[DFT (PBEsol)] tetragonal W2Ge3 (I4/mmm): mean density of states in a window of roughly ±0.2 eV centred on E_F = 0.484 states/eV per atom, direction-averaged Drude plasma frequency = 4.836 eV, Drude ħω_p (ab-plane component) = 4.866 eV, ħω_p,c = 4.774 eV, orientation-averaged ρλ product = 12.99 10⁻¹⁶ Ω m², ρ_0λ within the basal plane = 11.73 10⁻¹⁶ Ω m²
[PET-OMat-S (machine-learned potential)] tetragonal In2ZnSc (P4/mmm): C44 = 31.29 GPa, Poisson's ratio (Voigt–Reuss–Hill average) = 0.275, polycrystalline longitudinal elastic wave velocity v_l = 3.937 km s⁻¹, S-wave velocity of the polycrystalline material = 2.194 km s⁻¹, θ_D from the mean sound velocity = 264.4 K
[DFT (PBEsol)] Li2InGaS3Se (P1): cell volume per atom = 21.8 Å^3/atom
[r2SCAN meta-GGA] trigonal Zn2Ni2NbTi (P-3m1), +2% uniaxial strain along [1-100]: lattice parameter a = 4.310 Å, cell parameter along the c axis = 5.098 Å, density = 7.985 g/cm3, mean nearest-neighbour (NN) spacing = 2.488 Å, shortest Ti–X distance (X in the first shell) = 2.549 Å, maximum first-shell bond length around titanium = 2.835 Å